RPBE//rev-vdW-DF2 run on the reaction Ni(CH2CHCH2)* + H* → Ni* + CH3CHCH2* on Ni/Si-terminated NiSi(010) (axes b < a < c) (remark: this method puts whole depositions too far uphill) finished: reaction energy relative to isolated adsorbed species, without coadsorbate interactions = -0.34 eV
rev-vdW-DF2 run on loss of one H atom from adsorbed HfH(NH)F to the Hf/N-terminated HfN(100) surface, leaving Hf(NH)F* and H* (remark: this method puts whole depositions too far uphill) finished: reaction energy relative to isolated adsorbed species, without coadsorbate interactions = 0.43 eV
r2SCAN+rVV10//rev-vdW-DF2 run on Si2H6* → SiH3SiH2* + H* on F-precovered, Si-terminated tetragonal MoSi2(112) (16.9 F/nm²), cell cross-section 1.24 nm^2 (remark: not checked against measurements; the surface itself rearranges; the layer rearranges into a higher form than its reference, and a lower one may exist; the layer has a lower arrangement that the search missed; may include a further rebuilding of the surface) finished: reaction energy relative to isolated adsorbed species, without coadsorbate interactions = 0.37 eV
rev-vdW-DF2 run on the reaction Si2H6* → SiH3SiH2* + H* on Si-terminated PtSi(011) (axes b < a < c) precovered with 15.8 Si per nm², 1.58 nm² cell (remark: not checked against measurements; the surface itself rearranges; the layer rearranges into a lower form than its reference; an adsorbed state may be short-lived; the search may have missed a lower arrangement of the layer) finished: reaction energy relative to isolated adsorbed species, without coadsorbate interactions = -1.32 eV
rev-vdW-DF2//r2SCAN+rVV10 run on otherwise clean Si(001)-2×1 with one Ge atom in the nearest top site of the same kind that isn't bonded to the site, reaction SiH2Cl* → SiHCl* + H* (decomposition of an adsorbed fragment; the group's H moves to a surface Si atom that is three or more bonds from its site, and its Si atom bonds to a surface Ge atom that is two bonds from its site) at the two atoms of one dimer (Si-SiH2Cl and Si-Cl), periodic surface cell, 2.36 nm² (remark: not checked against measurements; a bare dimer is flat rather than buckled in some state; the reference surface relaxed to a lower form) finished: reaction energy, E(products) − E(reactants) = 0.01 eV, ΔE_r (product at best site found) = -0.76 eV
optB88-vdW//rev-vdW-DF2 run on reaction Ti(CH3)2Cp2* → Ti(CH3)Cp2* + CH3* on N/Ti-terminated TiN(100) (remark: this method puts whole depositions too far uphill) finished: reaction energy relative to isolated adsorbed species, without coadsorbate interactions = -0.47 eV
optB88-vdW//rev-vdW-DF2 run on the reaction CH3NHCH2CH2N(CH3)CH3* → CH3N(CH3)CH2CH2NCH3* + H* on Al-terminated NiAl(100) (remark: not checked against measurements) finished: reaction energy relative to isolated adsorbed species, without coadsorbate interactions = -0.81 eV
RPBE//rev-vdW-DF2 run on the reaction cyclo[CCH(O)CH2CH2CCHCH2CH2]* + O* → cyclo[CCH(O)CH2CH2CCHCHCH2]* + OH* on Rh(100) (remark: not checked against measurements) finished: reaction energy relative to isolated adsorbed species, without coadsorbate interactions = -0.61 eV
optB88-vdW//rev-vdW-DF2 run on cleavage of Zr(C2H5)Br3* into Zr(C2H4)Br3* + H* on a D0₂₃ ZrAl3(110) slab terminated by Al (remark: this method puts whole depositions too far uphill) finished: reaction energy relative to isolated adsorbed species, without coadsorbate interactions = -0.05 eV
rev-vdW-DF2 run on AlH2Cl(ads) → AlH2(ads) + Cl(ads) on Al/Cu-terminated η2-CuAl(001) in the b < c < a axis setting (remark: this method puts whole depositions too far uphill) finished: reaction energy relative to isolated adsorbed species, without coadsorbate interactions = 0.02 eV
r2SCAN on r2SCAN+rVV10 geometries run on a-Ta3N5, reaction Ta-N + H2 → Ta-H + H-N of one molecule with one Ta-N bond, one scissile bond of 2.2 Å picked for a low-energy TS, attacked Ta centre bearing 6 N, departing N bearing 4 Ta at 96°, 98° and 160° to the scissile bond (remark: the same calculation in r2SCAN+rVV10 missed its lab check on reaction energies; a learned potential made the glass; other bonds change too; the search is unsure in glasses with a metal; the attacked bond doesn't fully break) finished: reaction energy ΔE referenced to the isolated molecule and the bare glass, negative if favorable = 0.04 eV
optB88-vdW//rev-vdW-DF2 run on formation of CCHCHCC* and H* from CCHCHCHC* on the Al/Co-terminated CoAl(110) slab with Al preadsorbed at an areal density of 13.2 nm⁻², cell cross-section 0.91 nm^2 (remark: not checked against measurements; the surface itself rearranges) finished: reaction energy relative to isolated adsorbed species, without coadsorbate interactions = 0.31 eV
HSE06-D3(BJ)//r2SCAN+rVV10 run on hydroxylated α-cristobalite SiO2(101) with 4.9 single silanols per nm², reaction O-Zr(NEtMe)3* + OH → O-Zr(NEtMe)2(OH)* + NEtMe (ligand's substitution by a radical; following O-H* + Zr(NEtMe)4 → O-Zr(NEtMe)3* + HNEtMe; the grafted Zr is bonded to one O and one OH of the surface), periodic surface cell, 1.63 nm² (remark: not checked against measurements) finished: energy of reaction between isolated reactants and isolated products = -1.66 eV
RPBE//rev-vdW-DF2 run on the reaction cyclo[CCHCHCHCHCH]* + O* → cyclo[CCCHCHCHCH]* + OH* on Ir(100) (remark: not checked against measurements) finished: reaction energy relative to isolated adsorbed species, without coadsorbate interactions = -0.50 eV
rev-vdW-DF2 on r2SCAN+rVV10 geometries run on Si30C10O55H30 supercell representing OSG (SiCOH) with 1 terminal methyl per 3 Si, reaction Si-O + H2S → Si-SH + H-O of one molecule with one Si-O bond, scission of a representative 1.62 Å bond, with 4 O around the attacked silicon and 2 Si subtending 137° at the leaving oxygen (remark: the same calculation in r2SCAN+rVV10 missed its lab check on reaction energies; the glass is a bond-switching model; the attacked bond doesn't fully break) finished: reaction energy ΔE referenced to the isolated molecule and the bare glass, negative if favorable = 1.53 eV
optB88-vdW//rev-vdW-DF2 run on the reaction Ta(CH3)3(NH3)Cl2* → Ta(CH3)3(NH2)Cl2* + H* on N-terminated ε-TaN(10-11) (remark: this method puts whole depositions too far uphill; a bond is so stretched that an adsorbate may be little more than its pieces; a pose with a barely broken bond is lower) finished: reaction energy relative to isolated adsorbed species, without coadsorbate interactions = -0.55 eV
optB88-vdW//rev-vdW-DF2 run on cyclo[C(CH)CCCHCH]* → CHC(C)CHCHC* on Al-terminated Ni2Al3(10-11) (remark: not checked against measurements) finished: reaction energy relative to isolated adsorbed species, without coadsorbate interactions = 0.44 eV
rev-vdW-DF2//r2SCAN+rVV10 run on otherwise clean adatom-terminated Ge(111)(2×2), reaction I* + H* → HI(g) (recombinative desorption) at an adatom and the nearest rest atom (Ge-I and Ge-H), periodic surface cell, 1.66 nm² (remark: not checked against measurements) finished: energy change of reaction, final state = separated products = 1.42 eV
HSE06-D3(BJ)//r2SCAN+rVV10 run on clean monoclinic ZrO2(001) surface, etch step *OH + *OH → *O + H2O(g) (H2O forming from OH and a neighbouring OH; once the site has reacted with 2 HCl), supercell cross-section 1.07 nm² (remark: not checked against measurements; the initial surface may have a lower form; the surface is metastable, as it has a lower form) finished: reaction energy E_rxn with the separated products as the final state = 1.77 eV
PBE0-D3(BJ) on r2SCAN+rVV10 geometries run on B/P co-doped amorphous silica (3 B and 2 P per 14 Si, Si28B6P4O75 supercell), reaction P-O + HCl → P-Cl + H-O of one molecule with one P-O bond, one representative bond, r = 1.56 Å, attacked atom P (neighbors O ×4), leaving atom O (neighbors P ×1, Si ×1, bond angle 147°) (remark: the same calculation in r2SCAN+rVV10 missed its lab check on reaction energies; the glass is a bond-switching model) finished: reaction energy ΔE referenced to the isolated molecule and the bare glass, negative if favorable = 0.45 eV
rev-vdW-DF2 run on reaction Zr(CH3)2Cp2* → Zr(cyclo[CCHCHCHCH])(CH3)2(Cp)* + H* on Si-terminated ZrSi2(021) (axes c < a < b) (remark: this method puts whole depositions too far uphill) finished: reaction energy relative to isolated adsorbed species, without coadsorbate interactions = -0.73 eV
optB88-vdW//rev-vdW-DF2 run on SiH2Br2_ads → SiH2Br_ads + Br_ads on silicon-terminated Mo5Si3(110) (remark: not checked against measurements) finished: reaction energy relative to isolated adsorbed species, without coadsorbate interactions = -1.17 eV
RPBE//rev-vdW-DF2 run on reaction H2* + Cl* → HCl* + H* on Si-terminated CoSi2(111) precovered with 9.9 Cl per nm², cell cross-section 1.12 nm^2 (remark: not checked against measurements; the surface itself rearranges; the layer rearranges into a lower form than its reference; the layer has a lower arrangement that the search missed; may include a further rebuilding of the surface) finished: reaction energy relative to isolated adsorbed species, without coadsorbate interactions = -0.51 eV
RPBE//r2SCAN+rVV10 run on W(110) + 0.9 F nm⁻² (terrace), etch step *WF5 + *F → WF6(g) (the W is an adatom, and takes F from the terrace), 1.13 nm^2 surface supercell (remark: not checked against measurements; the initial surface has a lower form) finished: reaction energy with the separated products as the final state = 1.48 eV, ΔE to the adsorbed final state, prior to desorption = 1.21 eV
optB88-vdW//rev-vdW-DF2 run on BF* + * → B* + F* on Pt(111), with * a surface site (remark: not checked against measurements) finished: reaction energy relative to isolated adsorbed species, without coadsorbate interactions = 2.74 eV
rev-vdW-DF2//r2SCAN+rVV10 run on clean GaAs(110) surface, etch step (*As)2(*AsH)GaBr → the surface without it + GaBr(g) (GaBr leaving; once the site has reacted with 1 HBr), supercell cross-section 1.35 nm² (remark: not checked against measurements) finished: reaction energy E_rxn with the separated products as the final state = 2.20 eV, E_des of the gaseous product = 0.95 eV
r2SCAN+rVV10//rev-vdW-DF2 run on the reaction CHCNH2* → CHCNH* + H* on Al/Cu-terminated θ-CuAl2(101) (remark: not checked against measurements) finished: reaction energy relative to isolated adsorbed species, without coadsorbate interactions = -0.04 eV
r2SCAN+rVV10 run on bare α-Al2O3(0001), ligand transfer O* + PCl3 → O-PCl2* + Cl*, which hands Cl to a top Al atom (originally bonded to 3 O), 1.37 nm² cell (remark: not checked against measurements; other bonds change too) finished: energy of the product relative to the separated reactants = -4.76 eV
rev-vdW-DF2 run on reaction H2* → 2 H* on Al/Sc-terminated Al3Sc(111) precovered with 16.4 Al per nm², cell cross-section 1.16 nm^2 (remark: not checked against measurements; the surface itself rearranges) finished: reaction energy relative to isolated adsorbed species, without coadsorbate interactions = -0.66 eV
r2SCAN+rVV10 run on clean Si(001)-2×1, reaction Al(CH3)3(g) → Al(CH3)2* + CH3* (dissociative adsorption; the two halves go to neighbouring atoms of two dimers in one row) at whichever two nearby dimer atoms give the lowest path (bare Si and bare Si), 2.36 nm² cell (remark: not checked against measurements; a state with two lone dangling bonds may have a lower, spin-polarized form) finished: E(product) − E(separated reactants) = -2.57 eV
optB88-vdW//rev-vdW-DF2 run on the reaction Al(CH3)2ClF* → Al(CH3)2F* + Cl* on Al/Ru-terminated RuAl(110) (remark: this method puts whole depositions too far uphill; an adsorbate has partly split) finished: reaction energy relative to isolated adsorbed species, without coadsorbate interactions = -0.48 eV
r2SCAN on r2SCAN+rVV10 geometries run on a-InGaZnO4, reaction In-O + HBr → In-Br + H-O of one molecule with one In-O bond, one reaction site selected for a low transition state, bond length 2.09 Å, 5 O on the attacked In, 1 Zn and 2 In on the leaving O, angles to that bond at O of 93° and 132° (remark: the same calculation in r2SCAN+rVV10 missed its lab check on reaction energies; a learned potential made the glass; other bonds change too; the search is unsure in glasses with a metal; the molecule falls apart with no barrier; includes a lasting rearrangement of the glass) finished: reaction energy ΔE referenced to the isolated molecule and the bare glass, negative if favorable = 0.07 eV